Computed values

When Al_6 cluster on uncovered β-Si3N4(0001) (putative global minimum, unreacted with the surface) is calculated with r²SCAN+rVV10 (remark: this method missed its lab check; the surface is metastable, as it has a lower form; the flat form isn't level), the energy per atom above the bulk-metal reference is -0.78 eV, the binding energy per atom relative to free atoms (positive = bound) is 4.52 eV, the energy to split into supported clusters of 4 and 2 atoms is 0.27 eV and the energy to split into supported clusters of 3 and 3 atoms is -1.23 eV.

When molybdenum (Im-3m) (sheared along [001] on (110), cell otherwise free to relax) is calculated with RPBE (remark: the same calculation in r2SCAN missed its lab check), the ideal shear strength (first maximum of the true stress) is 20.6 GPa.

When a two-atom system of uncharged Zn and La in free space (spin-polarized (unrestricted), lowest state found) is calculated with scalar-relativistic r²SCAN, the net number of unpaired electrons at 0.7 Å is 3, the net number of unpaired electrons at 0.8 Å is 3, the net number of unpaired electrons at 0.9 Å is 1, the net number of unpaired electrons at 1 Å is 1, the net number of unpaired electrons at 1.1 Å is 1 and the net number of unpaired electrons at 1.2 Å is 1.

When an O atom (bonded to 2 In, 1 Ga and 1 Zn; 2.59 Å from the defect) at interstitial H (charge +1; as a hydroxyl; nearest metals Zn at 2.2 Å, Zn at 2.3 Å, In at 2.7 Å, In at 2.7 Å and In at 2.8 Å) in In-Ga-Zn oxide (amorphous, 4:1:1 metal atomic ratio) is calculated with HSE06 on r²SCAN geometries (remark: such values missed their lab check; a learned potential made the glass; includes a lasting rearrangement of the glass), the electric quadrupole coupling constant C_Q of the O-17 nucleus is 2.45 MHz.

When an O atom (bonded to 2 In and 1 Ga; 3.07 Å from the defect) at interstitial H (charge -1; as H on metal; nearest metals In at 1.7 Å, Zn at 2.5 Å, Ga at 2.7 Å, Ga at 2.7 Å and Ga at 3.6 Å) in a-InGaZnO4 (cooling rate 3 K/ps) is calculated with LAK on r²SCAN geometries (remark: such values missed their lab check; a learned potential made the glass; usually not the lowest form at this charge; includes a lasting rearrangement of the glass), the electric quadrupole coupling constant C_Q of the O-17 nucleus is 4.45 MHz.

When Si–Si oxidation by ClO⁻(aq) in silicon modeled as the Si(SiH3)2(OH)-SiH3 cluster (multistep oxidation in 1 M etchant with 3 extra explicit solvent waters) is calculated with ωB97M-V/SMD//B3LYP-D4 (remark: this method missed its lab check), the G(reactant complex) − G(separated reactants) at 25 °C is 17.9 kJ/mol, the ΔG_TS1 relative to the sum of the isolated reactants (Si–O bond making, T = 25 °C) is 40.3 kJ/mol, the relative Gibbs energy of the intermediate (bond unbroken, 25 °C, separated reactants = 0) is 30.5 kJ/mol, the Gibbs energy of the second transition state relative to the separated reactants (Si-O forms, Si-Si breaks and O-Cl breaks, 25 °C) is 44.6 kJ/mol and the ΔG of the product complex vs. separated reactants (25 °C) is -479.3 kJ/mol.

When the gas-phase formation of NbClI4 and HI from NbI5 and HCl by protonolysis is calculated with ωB97X-D3(BJ), the ΔS‡ (298 K, 1 bar, singlet path, vs. separated reactants) is -146.8 J/(mol K) and the ΔZPE‡ (singlet, relative to separated reactants) is -4.6 kJ/mol.

When Si replacing Al in wurtzite aluminium nitride (P6_3mc) (charge state +1, free-carrier scattering neglected, defect concentration 1 × 10²⁰ cm⁻³, directionally averaged) is calculated with HSE06 (partly with r²SCAN force constants) + T-matrix and Boltzmann transport (remark: the same calculation in r2SCAN missed its lab check on dopants that give free carriers; the defect's scattering is probably a little low), the phonon thermal conductivity at 300 K with defect-induced force-constant changes but no mass difference is 302 W m⁻¹ K⁻¹.

When dual cation-doped m-Hf0.5Zr0.5O2 (P21/c) with Y on 6.25% and Ge on 3.12% of cation sites and charge-compensating vacancies on 1.56% of O sites (relaxed lattice parameters and positions (zero stress), one Zr15Hf14Y2GeO63 SQS, no configurational averaging) is calculated with r²SCAN+rVV10, the ρ is 7.596 g/cc and the effective polar vibrational mode frequency is 342 cm⁻¹.

We ran ωB97M-V//ωB97X-D3(BJ) on cleavage of free AlCl(OSiH3)⁺ into AlCl and SiH3O with the charge remaining on AlCl (remark: not checked against measurements) and found that its dissociation energy (T = 0 K) is 5.41 eV.

When the reaction O-H* + Ti(OiPr)4 → O-Ti(OiPr)3* + iPrOH (first ligand exchange) on amorphous HfO2 surface with an OH density of 6.7 nm⁻² (lateral cell area of 1.19 nm²) is calculated with HSE06-D3(BJ)//r²SCAN+rVV10 (remark: not checked against measurements; one patch of a glass that a learned potential made), the E_ads before reaction (negative = bound) is -2.72 eV, the E(separated products) − E(separated reactants) is -1.27 eV, the E(separated products, best site found) − E(separated reactants) is -1.84 eV, the product-complex energy relative to the separated reactants (products adsorbed, not yet desorbed) is -2.47 eV and the product desorption energy is 1.20 eV.

When the gas-phase ion-pair formation e⁻ + HfCl2(OEt) → HfCl2⁻ + OEt⁺ (rearranged) + e⁻ is calculated with B2GP-PLYP-D3(BJ)//ωB97X-D3(BJ) (remark: not checked against measurements), the thermodynamic threshold energy at 0 K is 10.32 eV.

When the gas-phase dissociation Al(SiMe3)Cl⁻ → AlCl + SiMe3⁻ is calculated with ωB97M-V//ωB97X-D3(BJ) (remark: not checked against measurements), the dissociation energy (T = 0 K) is 1.63 eV.

When the reaction H* + H* → H2(g) (recombinative desorption) at two bonded surface atoms (Ga-H and As-H) on otherwise clean GaAs(110) (1.35 nm² cell) is calculated with r²SCAN+rVV10 (remark: not checked against measurements), the energy change of reaction, final state = separated products is 0.17 eV, the ΔEr to the adsorbed product state, prior to desorption is 0.09 eV and the product desorption energy is 0.08 eV.

We ran r²SCAN+rVV10 on Si2Cl6 adsorption on clean Ia-3 In2O3(111) (adsorbed as the whole molecule, 0.56 per square nanometre) (remark: at best metastable, as a reacted form is lower in r2SCAN+rVV10) and found that its adsorbate net charge from Bader analysis is 0.02 e and its adsorption-induced vacuum level shift is -0.41 eV.

When CuPt7 (Fm-3m) ((111) surface orientation, [10-1] transport direction, no grain boundaries, purely diffuse surface scattering) is calculated with r²SCAN + a Boltzmann size-effect model (remark: not checked against measurements; its bulk resistivity comes from a calculation that missed its lab check), the ρ_film (5 nm, 295 K) is 13.2 μΩ cm, the ρ_film (10 nm, 295 K) is 11.6 μΩ cm and the ρ_film (20 nm, 295 K) is 10.8 μΩ cm.

When the protonolysis channel of the gas-phase TiI4 + HN(CH3)2 reaction leading to Ti(N(CH3)2)I3 + HI is calculated with ωB97M-V//ωB97X-D3(BJ), the Eckart κ(T) for the highest transition state at T = 100 °C is 1.6, the Eckart κ(T) for the highest transition state at T = 200 °C is 1.3, the Eckart κ(T) for the highest transition state at T = 300 °C is 1.2 and the Eckart κ(T) for the highest transition state at T = 400 °C is 1.2.

We ran r²SCAN on B on In's site at the inversion domain boundary of the type IDB* on (10-10) in InN (P63mc) (charge 0) (remark: not checked against measurements) and found that its ΔE_seg (site adjacent to the fault plane, nearest position, negative = segregation favored) is -0.222 eV.

When half-Heusler MgNiBi (F-43m) is calculated with HSE (remark: not checked against measurements), the ballistic-limit conductance per cross-sectional area, current crossing the (001) plane is 0.666 ×10¹⁵ S/m², the ballistic-limit conductance per cross-sectional area, current crossing the (110) plane is 0.656 ×10¹⁵ S/m², the ballistic-limit conductance per cross-sectional area, current crossing the (111) plane is 0.684 ×10¹⁵ S/m² and the mean ballistic G/A, averaged over all planes is 0.669 ×10¹⁵ S/m².

We ran r²SCAN on one boron atom introduced into the amorphous MoN structure (in one cell, at the most stable site, with nearby atoms N 1.42, N 1.44, N 1.48, Mo 2.41, Mo 2.55, Mo 2.66 Å away) (remark: a learned potential made the glass) and found that its frequency of the lowest of three localized B vibrations with the host held fixed is 469 cm⁻¹, its B local vibrational mode (LVM) frequency (middle of three, fixed host) is 861 cm⁻¹ and its highest of the three B vibrational frequencies with host atoms fixed is 1089 cm⁻¹.

We ran r²SCAN+rVV10 on a shorted capacitor of wurtzite Al0.75Sc0.25N (0001) between Si-ended NiSi2(111) electrodes (8 cation planes thick, ordered alloy with zigzag chains of the rarer cation, fluorite-type NiSi2 strained to fit the film, abrupt single-domain model, planes counted from the interface that the polarization points away from) (remark: not checked against measurements) and found that its layer-resolved out-of-plane cation–anion polar shift (cation layer 7) is 0.55 Å and its layer-resolved out-of-plane cation–anion polar shift (cation layer 8) is 0.58 Å.

We ran LAK on r²SCAN geometries on an O atom (bonded to 2 In and 1 Ga; 2.82 Å from the defect) at an O vacancy holding two H (charge +2; as one H on metal and a hydroxyl; the missing O was bonded to 3 In; nearest metals In at 1.8 Å, In at 2.3 Å, In at 2.3 Å, In at 3.2 Å and In at 3.6 Å) in In-Ga-Zn oxide (amorphous, 10:1:1 metal atomic ratio) (remark: such values missed their lab check; a learned potential made the glass) and found that its electric quadrupole coupling constant C_Q of the O-17 nucleus is 2.99 MHz.

When gaseous Zr(SH)3 (name: tris(sulfanyl)zirconium) is calculated with ωB97M-V//ωB97X-D3(BJ), the proportion of S 3p character in the extra electron's orbital at the rearranged anion geometry is 82 %, the proportion of Zr 4d character in the extra electron's orbital at the rearranged anion geometry is 16 % and the root-mean-square radius of the orbital occupied by the excess electron in the rearranged anion is 1.5 Å.

We ran HISS on Os replacing Ga in alpha-gallium mononitride (spin magnetic moments of 2 and 1 μB in charge states +3 and +2, respectively) (remark: such values missed their lab check) and found that its reorganisation energy λ for q = +3, starting at the q = +2 equilibrium geometry is 0.63 eV, its SHR in charge state +3, from the geometry of charge state +2 is 15, its effective vibrational energy ħΩ of the charge +3 state along the +3/+2 configuration coordinate is 36 meV, its reorganisation energy λ for q = +2, starting at the q = +3 equilibrium geometry is 0.62 eV, its SHR in charge state +2, from the geometry of charge state +3 is 15 and its effective vibrational energy ħΩ of the charge +2 state along the +3/+2 configuration coordinate is 36 meV.

When HfCl4 adsorbed on a full inhibitor layer of (dimethylamino)trimethylsilane (bound by SiMe3(NMe2) + H* → SiC3H9* + C2H7N; 2.7 per nm²) on native oxide of tungsten, modeled as amorphous WO3 with 4.1 OH per nm² (slab cell with a surface area of 1.46 nm²) is calculated with transition-state theory on r²SCAN+rVV10 (remark: not checked against measurements; one patch of a glass that a learned potential made; with estimated vibrations), the log10(k_des/s⁻¹) for molecular desorption at 150 °C is 12.9.

When the splitting of surface-bound NH into adsorbed hydrogen and nitrogen atoms on Al-terminated Al3Ti(110) is calculated with optB88-vdW//rev-vdW-DF2 (remark: the same calculation in rev-vdW-DF2 missed its lab check), the activation barrier relative to the adsorbed reactant is 1.33 eV.

We ran r²SCAN on a Ga atom (bonded to 5 O; 3.61 Å from the defect) at interstitial H (charge -1; as H on metal; nearest metals Ga at 1.6 Å, Ga at 2.1 Å, Zn at 2.9 Å, Ga at 3.2 Å and Ga at 3.2 Å) in In-Ga-Zn oxide (amorphous, 2:1:2 metal atomic ratio) (remark: such values missed their lab check; a learned potential made the glass; usually not the lowest form at this charge; the sign means little, as η is near 1) and found that its ⁷¹Ga NMR quadrupolar coupling parameter C_Q is -12.0 MHz and its EFG asymmetry parameter η is 0.92.

We ran r²SCAN on an O atom (bonded to 1 In, 1 Ga and 2 Zn; 3.56 Å from the defect) at an O vacancy holding one H (charge +1; as H on metal; the missing O was bonded to 2 In and 1 Zn; nearest metals In at 1.9 Å, In at 2.2 Å, Zn at 3.0 Å, Ga at 3.2 Å and In at 3.7 Å) in In-Ga-Zn oxide (amorphous, 3:1:1 metal atomic ratio) (remark: such values missed their lab check; a learned potential made the glass; includes a lasting rearrangement of the glass) and found that its electric quadrupole coupling constant C_Q of the O-17 nucleus is 1.95 MHz and its EFG asymmetry parameter η is 0.56.

We ran r²SCAN+rVV10 on W on free-standing graphene with an O_4 divacancy (O substituting rim carbons) (at its energetically most favourable site) (remark: a lower state that displaces an atom of the sheet isn't counted) and found that its out-of-plane distance from the centre plane of the sheet is 0.24 Å, its q_Bader(W) is 1.83 e, its W magnetic moment (Hirshfeld) is 1.73 Bohr magnetons, its total magnetisation is 2 Bohr magnetons, its shortest W–O interatomic distance is 1.93 Å and its shortest W–C interatomic distance is 2.15 Å.

When an In atom (bonded to 6 O at 2.13 to 2.24 Å) in amorphous In-Ga-Zn oxide (In:Ga:Zn = 5:1:6) (defect-free, quenched sample 2) is calculated with r²SCAN (remark: such values missed their lab check, which had only other elements; a learned potential made the glass), the ¹¹⁵In quadrupolar coupling constant C_Q is 80 MHz and the EFG asymmetry parameter η is 0.88.

We ran HSE06 on r²SCAN geometries on a Zn atom (bonded to 4 O; 3.78 Å from the defect) at an O vacancy holding one H (charge +1; as H on metal; the missing O was bonded to 1 In and 3 Zn; nearest metals Zn at 2.0 Å, Zn at 2.0 Å, In at 2.4 Å, Zn at 2.4 Å and Zn at 3.2 Å) in amorphous indium-zinc oxide (1:3 In:Zn) (remark: such values missed their lab check; a learned potential made the glass) and found that its ⁶⁷Zn quadrupolar coupling constant C_Q is -13.1 MHz.

We ran GGA-PBEsol on F at the coincidence interface of Rh(111) with Ti(0001) (one solute atom per 1.00 nm², matched at 16:13 surface cells, rotated by 13.9°, Ti strained by 1.6% and 1.6%) (remark: not checked against measurements; an idealized interface, with no sites tried inside the Ti; a lower structure may exist) and found that its min E_seg vs. substitutional solute in bulk Rh (E_seg < 0: segregation favored) is -4.65 eV.